Simulation summary

a 4-layer stack of MoSe2 in AbA BcB CaC BcB stacking, sites lettered from the bottom, anions in capitals
functional: HSE06 on r²SCAN+rVV10 geometries
remark: not checked against measurements
valence band maximum relative to the vacuum above (at Γ): -5.424 eV
share of the valence band maximum on layer 1 from the bottom: 6 %
share of the valence band maximum on layer 2 from the bottom: 34 %
share of the valence band maximum on layer 3 from the bottom: 48 %
share of the valence band maximum on layer 4 from the bottom: 12 %
conduction band minimum relative to the vacuum above (at 0.56 of the way from Γ to K): -3.878 eV

product complex (PC) for SiCl(CH₃)₃ + N₂H₄ → Si(CH₃)₃(NHNH₂) + HCl (protolysis, gas phase), spin multiplicity 1
functional: ωB97X-D3(BJ)
Si-Cl distance (bond that the reaction breaks): 3.71 Å
Si-Cl Mayer bond order (bond that the reaction breaks): 0.05
H-N distance (bond that the reaction breaks): 1.15 Å
H-N Mayer bond order (bond that the reaction breaks): 0.61
Si-N distance (bond that the reaction forms): 1.83 Å
Si-N Mayer bond order (bond that the reaction forms): 0.91

cleavage of H from the cyclic adsorbate cyclo[C(CH(CH₃)₂)CH₂CH₂CH(CH₃)CH₂CH₂]*, leaving cyclo[C(CH(CH₃)₂)CH₂CH₂CH(CH₃)CH₂CH]* and H*, on Ru(101̄5)
functional: harmonic transition-state theory on optB88-vdW//rev-vdW-DF2
remark: the same calculation in rev-vdW-DF2 missed its lab check on barriers
log10 of the forward rate constant in s⁻¹ (200 °C): 12.4
log10 of the forward rate constant in s⁻¹ (300 °C): 12.5
log10 of the forward rate constant in s⁻¹ (400 °C): 12.6
log10 of the backward rate constant in s⁻¹ (300 °C, per site at unit coverages): 5.1

AlN (wurtzite), Ca content 16.7% and Hf content 16.7% of cation sites, film orientation (0001), -2% biaxial strain, single quasi-random Al₃₂Ca₈Hf₈N₄₈ supercell, mono-domain
functional: r²SCAN+rVV10
remark: not checked against measurements
elastic constant C11: 286 GPa
elastic constant C12: 142 GPa
elastic constant C13: 123 GPa
elastic constant C33: 265 GPa
elastic constant C44: 70 GPa

solid W(C3H5N)(MeCN)Cl4 (C3H5N has SMILES C=CC[N-2]), molecular crystal, space group P21, 2 formula units per primitive cell, an ordered model of a disordered crystal
functional: rev-vdW-DF2
remark: this method missed its lab check on differences between like compounds; a free molecule has an imaginary mode
change in zero-point energy on sublimation: -3.1 kJ/mol

isolated neutral H–Al atom pair, lowest state found, referenced to the free atoms
functional: scalar-relativistic PBE0
remark: not checked against measurements
interaction energy (1.2 Å apart): -0.903 eV
interaction energy (1.3 Å apart): -1.904 eV

hydrogen interstitial (H_i) in a-In-Ga-Zn-O with In:Ga:Zn = 1:3:6, model 7 (154 atoms/cell), Fermi level at E_C, reservoir ½H₂
functional: HSE06
remark: a learned potential made the glass; not checked against measurements; includes a lasting rearrangement of the glass
formation energy at the most stable site (charge -1, as a hydroxyl beside two trapped electrons): -0.08 eV

clean (0001) face of Al₂O₃ in the alpha phase, Si atom (in SiH3; bonded to 3 H, and to O of the surface) of reacted SiH3Cl (split into SiH3 (on O) and Cl (on Al)), surface coverage 0.73 nm⁻²
functional: PBEsol ΔSCF on r²SCAN+rVV10 geometries
remark: not checked against measurements; other products may be lower
core-level Si 2p3/2 binding-energy shift (relative to Si bonded to 3 H and Cl in gaseous SiH3Cl): -1.63 eV

gaseous ReCl4, name: rhenium tetrachloride
functional: ωB97M-V//ωB97X-D3(BJ)
remark: not checked against measurements
vertical ionization energy: 8.94 eV
adiabatic ionization energy: 8.37 eV
vertical electron affinity: 2.75 eV
adiabatic electron affinity: 3.66 eV
anion vertical detachment energy: 4.55 eV

added chlorine atom in amorphous WN, in one cell, at the most stable site, with nearby atoms W 2.44, W 2.47, W 2.48, N 2.63, N 2.70, N 2.79, W 3.00 Å away, without zero-point energy
functional: PBEsol on rescaled r²SCAN geometries
remark: not checked against measurements; a most stable site has a host atom moved to another place, and a lower one may have been missed; a learned potential made the glass
solution energy at the most stable site (per atom, from Cl2 gas): 0.07 eV

a-SiO₂ with 4.1 surface OH sites per nm², band of the bend of OH bonded to Si (mixed with the rock of CH3 bonded to N; 2 modes per cell) at the reacting site after the step O-H* + O-Hf(C5H5)(NMe2)2* → (O)2Hf(C5H5)(NMe2)* + HNMe2 (earlier: HfCp(NMe2)3 binds at O-H and loses NMe2 as HNMe2), slab model with a cell area of 1.5 nm²
functional: PBEsol
remark: such values missed their lab check in r2SCAN+rVV10; one small patch, and a learned potential made the glass; the product may have lower forms
harmonic wavenumber (intensity-weighted mean): 1135 cm-1

hydroxylated monoclinic ZrO2(-111), with 2.3 terminal OH, 2.3 bridging OH and 2.3 H2O per nm², reaction O-H* + Hf(NEtMe)4 → O-Hf(NEtMe)3* + HNEtMe (first ligand exchange), 1.33 nm² simulation cell
functional: r²SCAN+rVV10
remark: the saddle covers only a later part of the step
Bader charge of the reacting H atom at the transition state: 0.49 e
Bader charge of the reacting Hf atom at the transition state: 2.51 e
Bader charge of the reacting N atom at the transition state: -1.19 e

amorphous In-Ga-Zn oxide (In:Ga:Zn = 5:1:6), Zn atom (bonded to 4 O; 3.75 Å from the defect) at an O vacancy (charge +2; the missing O was bonded to 2 In and 2 Zn; nearest metals Zn at 2.3 Å, In at 2.4 Å, Zn at 2.5 Å, In at 2.6 Å and Zn at 3.0 Å)
functional: r2SCAN
remark: such values missed their lab check; a learned potential made the glass
quadrupole coupling C_Q of ⁶⁷Zn: -17.1 MHz
field-gradient asymmetry η: 0.54

a-InZnO (In:Zn = 1:1), Zn atom (neighbours O at 1.95, 1.96, 2.05 and 2.18 Å; H at 1.83 Å; nearest metal Zn at 2.76 Å; 1.83 Å from the defect) at an O vacancy holding one H (charge -1; as H on metal; the missing O was bonded to 3 In and 1 Zn; nearest metals In at 1.7 Å, In at 2.3 Å, In at 2.5 Å, In at 2.5 Å and Zn at 3.5 Å)
functional: LAK on r²SCAN geometries
remark: such values missed their lab check; a learned potential made the glass; it may ionize in a larger cell; metals trap two of the electrons, and in HSE06 such forms are almost never as stable as charge +1
quadrupole coupling C_Q of ⁶⁷Zn: -11.5 MHz
field-gradient asymmetry η: 0.81

an adlayer of acac on Ni/Si-terminated NiSi(010) (axes b < a < c), 1.16 nm² cell, acac: acetylacetonate
functional: optB88-vdW//rev-vdW-DF2
remark: not checked against measurements; at best metastable in rev-vdW-DF2; a forced packing, past saturation
mean formation energy per adsorbate (5.2 per nm², against CH4(g), H2O(g) and H2(g)): 5.06 eV

underdense amorphous InGaZnO₄ of density 5.24 g/cm³, O atom (bonded to 3 In at 2.09 to 2.16 Å), non-defective cell, melt-quench realization 8
functional: r²SCAN with semicore states
remark: such values missed their lab check; a learned potential made the glass
quadrupole coupling C_Q of ¹⁷O: 4.74 MHz

gas-phase reaction SiH3CH2CHCH2 → CH2CCH2 + SiH4
functional: r²SCAN-D4//PBE0-D3(BJ)
remark: not checked against measurements
reaction enthalpy at 298 K: 152.5 kJ/mol

pseudomorphic V film on Al(111)
functional: RPBE
remark: the same calculation in r2SCAN+rVV10 missed its lab check on wetting
energy per atom to add monolayer 1 from the unstrained bulk metal (negative if it wets): 0.84 eV
energy per atom to add monolayer 2 from the unstrained bulk metal: -0.17 eV
energy per atom to add monolayer 3 from the unstrained bulk metal: 0.13 eV
change in surface energy from the first monolayer, against the bulk metal: 1.87 J/m²
binding energy per atom of the first monolayer against free atoms (positive if bound): 3.99 eV
energy per atom to bury the first monolayer under the substrate's top layer: -1.00 eV

the reaction Al(CH3CH(CH2)CH3)(Cp)* → Al(Cp)* + CH3CH(CH2)CH3* on Al-terminated γ-TiAl(110)
functional: rev-vdW-DF2
remark: this method missed its lab check; no saddle, as the path falls straight to the products
energy of the proposed path's top above the adsorbed reactant: 0.05 eV

wurtzite zinc oxide, C in an interstitial position, in the lowest-energy configuration along its migration path
functional: HSE06
remark: a rival form or path lies close; not checked against measurements
lowest principal value of the elastic dipole (positive if it expands the crystal) (charge +4, Fermi level at the valence band top): 33.3 eV
middle principal value of the elastic dipole (positive if it expands the crystal) (charge +4, Fermi level at the valence band top): 36.9 eV
highest principal value of the elastic dipole (positive if it expands the crystal) (charge +4, Fermi level at the valence band top): 36.9 eV

BuSH adsorbed on bare RuAl(110), coverage 1.00 per nm², intact
functional: r²SCAN+rVV10
remark: this method missed its lab check; at best metastable, as a reacted form is lower in r2SCAN+rVV10
adsorption energy (negative if bound): -2.01 eV

wurtzite gallium nitride, substitutional Fe impurity at the Ga site, orientation-averaged, defect charge +1, spin moment 4 μ_B, concentration 1·10²⁰ cm⁻³, neglecting scattering by free electrons and holes
functional: r²SCAN + T-matrix and Boltzmann transport
remark: this method missed its lab check on dopants that give free carriers; the defect's scattering is probably a little low; leaves out scattering by the defect's spin or reorientation; sensitive to a small gap between the defect's levels
lattice thermal conductivity at 300 K (free paths limited by boundaries to 20 nm): 17.9 W/(m K)
lattice thermal conductivity at 300 K (free paths limited by boundaries to 100 nm): 42.0 W/(m K)
lattice thermal conductivity at 300 K (free paths limited by boundaries to 1000 nm): 80.6 W/(m K)

gaseous SiF2(NiPr2), name: (diisopropylamido)difluorosilicon
functional: binary-encounter-Bethe (BEB) theory on Hartree-Fock orbitals with an ωB97M-V threshold
remark: not checked against measurements
electron-impact ionization rate coefficient (Maxwellian electrons, kT = 2 eV): 4e-16 m³/s
electron-impact ionization rate coefficient (Maxwellian electrons, kT = 3 eV): 3e-15 m³/s
electron-impact ionization rate coefficient (Maxwellian electrons, kT = 5 eV): 2.1e-14 m³/s
electron-impact ionization rate coefficient (Maxwellian electrons, kT = 10 eV): 1.2e-13 m³/s

near-interfacial V_N (F added) in Si₃N₄/Si(001), at a depth of 0.1 Å in the Si from interface 1
functional: HSE06
remark: one site in one model; this method missed its lab check
transition level above valence band of Si (+2/+1): 0.04 eV
transition level above valence band of Si (+1/0): 0.09 eV